Calculated properties

r2SCAN shifted to the HSE06 gap gives monoclinic Ru₂Nb₂SbAs (Pm, no. 6) a refractive index along the b axis at 589 nm of 5.62, a n(589 nm) at 16° from the a axis of 5.63 and a refractive index (589 nm, 35° from c) of 5.67.